{"compound": "the reaction SiBrCl3* → SiBrCl2* + Cl* on Si-terminated Mo5Si3(110)", "method": "RPBE//rev-vdW-DF2", "Ea,app (from the gas-phase reactant) [eV]": 1.06}
{"compound": "Ag(111) with 0.9 Cl/nm² on the terrace", "system": "etch step *Ag + *Cl → AgCl(g) (the Ag is an adatom, and takes Cl from the terrace), cell area 1.15 nm²", "method": "transition-state theory on RPBE//r2SCAN+rVV10", "remark": "not checked against measurements; the products lie above the transition state; the saddle may be that of another motion", "log10 of the barrier-crossing rate constant in s⁻¹ at 25 °C": 11.5, "log10 of the barrier-crossing rate constant in s⁻¹ at 250 °C": 11.8, "log10 of the barrier-crossing rate constant in s⁻¹ at 600 °C": 12.0}
{"compound": "α-aluminum(III) oxide", "space_group": "R-3c, #167", "system": "Al interstitial, charge -2, spin 1/2, about C3 symmetry, nucleus: Al with 3 O at 1.81 Å and 1 Al at 2.25 Å, 4.67 Å from the atom with the most spin", "method": "PBEsol on HSE06 geometries", "remark": "the state is in doubt; the isotropic part lacks core polarization", "isotropic component of the aluminum-27 hyperfine interaction [MHz]": 29.3, "axial part b of the aluminum-27 hyperfine interaction (A∥ = A_iso + 2b) [MHz]": 1.62}
{"compound": "bulk solid NiCl2", "space_group": "R-3m", "system": "etch reaction NiCl2(s) + PF3(g) → NiCl2(PF3)(g)", "method": "ωB97M-V//r2SCAN+rVV10", "remark": "only r2SCAN+rVV10 has a lab check's verdict; another spin state is close in energy", "net reaction energy per atom removed [eV]": 2.17}
{"compound": "adlayer of dmap on Al-terminated θ-CuAl2(001)", "system": "1.46 nm² cell, dmap: 1-dimethylamino-2-propoxide", "method": "optB88-vdW//rev-vdW-DF2", "remark": "not checked against measurements", "average formation energy per adsorbate at a coverage of 0.7 nm⁻², relative to gas-phase CH4, H2O, NH3 and H2 [eV]": 1.87, "average formation energy per adsorbate at a coverage of 1.4 nm⁻², relative to gas-phase CH4, H2O, NH3 and H2 [eV]": 1.98, "average formation energy per adsorbate at a coverage of 2.1 nm⁻², relative to gas-phase CH4, H2O, NH3 and H2 [eV]": 2.16, "average formation energy per adsorbate at a coverage of 2.7 nm⁻², relative to gas-phase CH4, H2O, NH3 and H2 [eV]": 2.31, "average formation energy per adsorbate at a coverage of 3.4 nm⁻², relative to gas-phase CH4, H2O, NH3 and H2 [eV]": 2.57, "average formation energy per adsorbate at a coverage of 4.1 nm⁻², relative to gas-phase CH4, H2O, NH3 and H2 [eV]": 2.72}
{"compound": "an O vacancy with added N near the interface of amorphous HfO2 on amorphous InGa3Zn2O8", "system": "2.0 Å into the amorphous HfO2 from interface 1", "method": "HISS", "remark": "one site in one model; a metastable level in HSE06; the same calculation in HSE06 missed its lab check", "(0/-1) charge transition level above the a-InGa3Zn2O8 VBM [eV]": 2.72}
{"compound": "amorphous In-Zn-O with In:Zn = 1:1", "system": "O atom (bonded to 3 In; 2.57 Å from the defect) at an O vacancy holding two H (charge +2; as one H on metal and a hydroxyl; the missing O was bonded to 4 In; nearest metals In at 1.9 Å, In at 2.2 Å, In at 2.3 Å, In at 2.3 Å and Zn at 3.5 Å)", "method": "HSE06 on r2SCAN geometries", "remark": "such values missed their lab check; a learned potential made the glass", "¹⁷O quadrupole coupling constant (C_Q) [MHz]": -3.68}
{"compound": "amorphous multicomponent oxide with In, Ga and Zn cations in a mole ratio of 1:3:6", "system": "Zn atom (bonded to 4 O; 3.15 Å from the defect) at an O vacancy (charge +2; the missing O was bonded to 1 In and 2 Zn; nearest metals In at 2.3 Å, Zn at 2.6 Å, Zn at 2.9 Å, Zn at 2.9 Å and Zn at 3.1 Å)", "method": "r2SCAN", "remark": "not checked against measurements; a learned potential made the glass; without the cell's charged background, about 0.2 eV higher per unit of positive charge; with the core hole its sign may differ", "initial-state Zn 1s core-level binding energy shift relative to the Zn average in the defect-free film [eV]": 0.28, "Zn 1s BE shift (initial state only, same atom, defective minus pristine) [eV]": 0.10}
{"compound": "indium monoantimonide", "space_group": "F-43m, #216", "method": "r2SCAN", "Bader charge of In (on the site beside 4 Sb) [e]": 0.52, "Bader charge of Sb (on the site beside 4 In) [e]": -0.52}
{"compound": "a Si dangling bond (backed by three C) near the interface of SiO2 on 4H-SiC(1-100)", "system": "0.3 Å into the 4H-SiC from interface 1", "method": "HISS", "remark": "one site in one model; the same calculation in HSE06 failed its lab check", "+1/0 trap level above the valence band edge of 4H-SiC [eV]": 1.86, "0/-1 trap level above the valence band edge of 4H-SiC [eV]": 3.44}
{"compound": "chlorinated monoclinic HfO2(-111), with 2.3 terminal Cl and 6.9 bridging Cl per nm²", "system": "recoil ejection of Cl from the surface, Cl atom 0.69 Å below the topmost atom, with 2 Cl-Hf bonds to the surface, recoil along the outward surface normal, 1.31 nm² cell, 0 K", "method": "r2SCAN", "mean length of its Cl-Hf bonds to the surface (before the kick) [Å]": 2.56, "atoms-in-molecules (AIM) charge on the kicked Cl before the impulse [e]": -0.64, "mean Bader charge on the bonded Hf neighbors before the kick [e]": 2.57}
{"compound": "reaction IrCp(CO)2* + H* → Ir(CO)2* + CpH* on Si-terminated IrSi(011) (axes b < a < c)", "method": "rev-vdW-DF2", "remark": "this method puts whole depositions too far uphill", "reaction energy E_rxn, non-interacting separate adsorbates [eV]": -1.43}
{"compound": "Pt-Sn compound PtSn4", "space_group": "Ccce, #68", "system": "r2SCAN-relaxed structure, c < a < b", "method": "r2SCAN+SOC", "G/A (ballistic) across (001) [×10¹⁵ S/m²]": 0.265, "G/A (ballistic) across (100) [×10¹⁵ S/m²]": 0.246, "G/A (ballistic) across (010) [×10¹⁵ S/m²]": 0.254, "G/A (ballistic) across (110) [×10¹⁵ S/m²]": 0.253, "G/A (ballistic) across (101) [×10¹⁵ S/m²]": 0.260, "G/A (ballistic) across (011) [×10¹⁵ S/m²]": 0.277}
{"compound": "am-InGaZnO4", "system": "Ga atom (bonded to 4 O; 3.27 Å from the defect) at interstitial H (charge +1; as a hydroxyl; nearest metals Ga at 2.5 Å, In at 2.6 Å, In at 2.8 Å, Zn at 2.8 Å and Ga at 2.8 Å)", "method": "HSE06 on r2SCAN geometries", "remark": "such values missed their lab check; a learned potential made the glass", "C_Q (e²qQ/h) of ⁷¹Ga [MHz]": -13.4}
{"compound": "CH3C(CH)NH2 adsorbed on the (111) facet of CoSi2 with Si as the terminating layer", "method": "r2SCAN+rVV10//rev-vdW-DF2", "remark": "the same calculation in rev-vdW-DF2 missed its lab check", "formation energy relative to CH4(g), NH3(g) and H2(g) [eV]": 2.51}
{"compound": "single F atom on freestanding 1L h-BN with one V_B defect", "method": "r2SCAN+rVV10", "remark": "not checked against measurements", "further energy gain over its best ordinary site (at a site where it displaces an atom of the sheet, at coarser settings) [eV]": 1.27}